Compound & System & Theory & Remark & Result \\
\hline
reaction HCOOH* + Br* → HCOO* + HBr* on the Mo(110) surface & - & harmonic transition-state theory on rev-vdW-DF2 & this method missed its lab check on barriers & log10 of the forward rate coefficient in s⁻¹ per surface site at 200 °C, for unit coverages of the reactants -1.1; log10 of the forward rate coefficient in s⁻¹ per surface site at 300 °C, for unit coverages of the reactants 1.4; log10 of the forward rate coefficient in s⁻¹ per surface site at 400 °C, for unit coverages of the reactants 3.1; lg(k_rev/s⁻¹) at 300 °C, site-normalised, unit coverages 12.1 \\
the reaction cyclo[C(C(C)(CH3))CHCC(C)CHCH]* + O* → cyclo[C(C(C)(CH2))CHCC(C)CHCH]* + OH* on Ru(10-11) & - & harmonic transition-state theory on RPBE//rev-vdW-DF2 & - & log10 of the forward rate coefficient in s⁻¹ per surface site at 200 °C, for unit coverages of the reactants -4.9; log10 of the forward rate coefficient in s⁻¹ per surface site at 300 °C, for unit coverages of the reactants -1.8; log10 of the forward rate coefficient in s⁻¹ per surface site at 400 °C, for unit coverages of the reactants 0.4; lg(k_rev/s⁻¹) at 300 °C, site-normalised, unit coverages 6.0 \\
splitting of surface-bound C6H6 into surface-bound cyclo[CCHCHCHCHCH] and one H adatom on the (211) face of iridium & - & harmonic transition-state theory on r²SCAN+rVV10//rev-vdW-DF2 & the same calculation in rev-vdW-DF2 missed its lab check on barriers & base-10 logarithm of the forward reaction rate constant in s⁻¹ at 200 °C 3.3; base-10 logarithm of the forward reaction rate constant in s⁻¹ at 300 °C 5.1; base-10 logarithm of the forward reaction rate constant in s⁻¹ at 400 °C 6.4; lg(k_rev/s⁻¹) at 300 °C, site-normalised, unit coverages 2.9; reactive sticking coefficient at 300 °C (log10) 0.0 \\
reaction cyclo[C(CH3)CH2CH2CHCH]* → MeCpH* + H* on Rh(111) & MeCpH: 1-methylcyclopentadiene & harmonic transition-state theory on rev-vdW-DF2 & this method missed its lab check on barriers; the saddle is mainly another motion than the bond's breaking & base-10 logarithm of the forward reaction rate constant in s⁻¹ at 200 °C 8.9; base-10 logarithm of the forward reaction rate constant in s⁻¹ at 300 °C 9.6; base-10 logarithm of the forward reaction rate constant in s⁻¹ at 400 °C 10.0; lg(k_rev/s⁻¹) at 300 °C, site-normalised, unit coverages 5.1 \\